Computed values

1. polar o-phase (Pca21) ZrO₂ (011) film with 8 layers of metal ions and vacuum on both sides, bulk P along [001], H₂O surface density of 3 per 38 Å² on each of the two faces: one-shot HSE06 on r2SCAN+rVV10 orbitals and geometries (remark: the same calculation in r2SCAN+rVV10 missed its lab check; includes the effect of the field from its faces' net charge; rough, as the bare film leaves this phase) energy change from the bare film (per H2O taken up, negative if favorable) -0.877 eV
2. polar o-phase (Pca21) HfO₂ (111) film with 5 layers of metal ions and vacuum on both sides, bulk P along [001], H₂O surface density of 4 per 45 Å² on each of the two faces: LDA on r2SCAN+rVV10 geometries (remark: the same calculation in r2SCAN+rVV10 missed its lab check; includes the effect of the field from its faces' net charge) energy change from the bare film (per H2O taken up, negative if favorable) -1.578 eV
3. polar o-phase (Pca21) Hf₀.₅Zr₀.₅O₂ (011) film with 12 layers of metal ions and vacuum on both sides, polar axis along c, alternating Hf and Zr planes, 3 H₂O adsorbed on each surface and 1 H⁺ transferred from the positive to the negative surface per 37 Å² cell: PBEsol on r2SCAN+rVV10 geometries (remark: not checked against measurements; rough, as the bare film leaves this phase) energy change from the bare film (per cell, taking up H2O, negative if favorable) -7.536 eV